{"formula": "B at the (11-21)[1-100] symmetric tilt grain boundary in hcp Ru", "case": "interstitial, 2.39 solute atoms per nm²", "xc": "r²SCAN", "minimum B-Ru internuclear distance [Å]": 1.96, "net atomic charge of the B solute from Bader analysis [e]": -0.07, "additional expansion perpendicular to the boundary plane vs. the clean boundary [Å]": 0.15}